Simulation summary

tetragonal TlGaTe$_{2}$ (I4/mcm) by a search for surface states (r2SCAN+rVV10) (remark: may differ on a face or cut of like energy) => calculated surface E$_{g}$ with a semi-local functional 0.67 eV